DFT results

GGA-PBEsol run on ordered Cd0.75Zn0.25S0.75Te0.25 (space group Pm) (remark: without LO-TO splitting) finished: ω_max(Γ) = 302 cm^-1
r2SCAN meta-GGA run on CsKGaInCl6 (space group R3) (remark: without LO-TO splitting) finished: ω_max(Γ) = 267 cm^-1
BEEF-vdW run on KGaGe (space group P63/mmc), same cell size and shape as KGaSi (remark: without LO-TO splitting) finished: ω_max(Γ) = 278 cm^-1
HISS run on Ag3SO4F (space group P-43m), pressure: 8 GPa (remark: without LO-TO splitting) finished: ω_max(Γ) = 1172 cm^-1
Stillinger-Weber (force field) run on Cd6S2SeTe3 (space group P3m1) (remark: without LO-TO splitting) finished: ω_max(Γ) = 344 cm^-1
GGA-PBEsol run on CaZn3Al (space group I4mm), pressure: 2 GPa (remark: without LO-TO splitting) finished: ω_max(Γ) = 322 cm^-1
SevenNet-l3i5 (machine-learned potential) run on Ta3V2CN4 (space group P3m1) (remark: without LO-TO splitting) finished: ω_max(Γ) = 785 cm^-1
r2SCAN+D3(BJ) run on ZrSnS2Se2 (space group Pm), at 6 GPa (remark: without LO-TO splitting) finished: ω_max(Γ) = 343 cm^-1
PET-OMat-S (machine-learned potential) run on MgTiAuZn (space group F-43m) (remark: without LO-TO splitting) finished: ω_max(Γ) = 258 cm^-1
PET-MAD-S 1.6 (machine-learned potential) run on PdAl2 (space group Fm-3m), +3.6% (001) biaxial strain, out-of-plane dimension fixed (remark: without LO-TO splitting) finished: ω_max(Γ) = 251 cm^-1
r2SCAN meta-GGA run on hexagonal WC (space group P-6m2) (remark: without LO-TO splitting) finished: ω_max(Γ) = 620 cm^-1
GGA-PBEsol run on WMoRuPt (space group Pmmm) (remark: without LO-TO splitting) finished: ω_max(Γ) = 211 cm^-1
r2SCAN meta-GGA run on ZrCo2P2 (space group P-3m1), +2% axial strain in the [11-20] direction (remark: without LO-TO splitting) finished: ω_max(Γ) = 401 cm^-1
r2SCAN meta-GGA run on GaAl2P3 (space group P3m1), (0001) in-plane biaxial strain of -3.6% (remark: without LO-TO splitting) finished: ω_max(Γ) = 474 cm^-1
GGA-PBEsol run on In6NP2As3 (space group P3m1), (0001) in-plane biaxial strain of -1% (remark: without LO-TO splitting) finished: ω_max(Γ) = 491 cm^-1
GGA-PBEsol run on TaWSi2C4 (space group P3m1) (remark: without LO-TO splitting) finished: ω_max(Γ) = 814 cm^-1
optB88-vdW run on LiCdPTe4 (space group I-4), -2.4% axial strain in the [110] direction (remark: without LO-TO splitting) finished: ω_max(Γ) = 332 cm^-1
GGA-PBEsol run on Ba3SrNb2O9 (space group P-3m1), +3% axial strain in the [11-20] direction (remark: without LO-TO splitting) finished: ω_max(Γ) = 815 cm^-1
r2SCAN meta-GGA run on Hf4N (space group Pm-3m) (remark: without LO-TO splitting) finished: ω_max(Γ) = 482 cm^-1
DFT-LDA run on Ca2MgNAs (space group P4/mmm) (remark: without LO-TO splitting) finished: ω_max(Γ) = 571 cm^-1
HSE12s run on Ca2PtPd (space group P4/mmm) (remark: without LO-TO splitting) finished: ω_max(Γ) = 282 cm^-1
PET-OMAD-S (machine-learned potential) run on InSnSb (space group P63mc), -1.2% axial strain in the [0001] direction (remark: without LO-TO splitting) finished: ω_max(Γ) = 128 cm^-1
GGA-PBEsol run on black orthorhombic caesium lead triiodide, (001) in-plane biaxial strain of -0.5% (remark: without LO-TO splitting) finished: ω_max(Γ) = 116 cm^-1
r2SCAN+D3(BJ) run on Zr2PtS6 (space group P-3m1), +3% strain along the [1-100] axis, no transverse cell relaxation (remark: without LO-TO splitting) finished: ω_max(Γ) = 352 cm^-1